| Crystal | Symmetry | Case | Functional | MLIP-BTE ⟨κ_lat⟩ at room temperature [W m⁻¹ K⁻¹] | Lattice thermal conductivity along the most conductive direction at room temperature from the Boltzmann transport equation with a machine-learned potential [W m⁻¹ K⁻¹] | Lattice thermal conductivity along the least conductive direction at room temperature (BTE, machine-learned potential) [W m⁻¹ K⁻¹] | Lattice thermal conductivity anisotropy ratio κ_max/κ_min at room temperature (BTE, machine-learned potential) | MLIP-BTE average κ_lat at room temperature with no isotope scattering [W m⁻¹ K⁻¹] | MLIP-BTE average phonon linewidth normalized by frequency at room temperature [%] | lab value |
|---|---|---|---|---|---|---|---|---|---|---|
| ZnFe₂O₄ | Fd-3m | temperature: 300 | Boltzmann equation in PET-OMat, on a structure that the potential relaxed and DFT didn't | 18.10 | 18.10 | 18.10 | 1.00 | 18.37 | 1.62 | thermal conductivity 0.0406 W/(cm K) (ceramic, 293 K, sintered at 1300 C) |